Simulation summary

With vdW-DF-C09, we obtain for a neutral niobium-site vacancy in NbTaP₂ (space group Imm2) (36-atom host supercell, chemical potentials taken from the elemental phases) (remark: doubtful: it includes the strain energy of another functional's geometry) a formation enthalpy of 4.8 eV.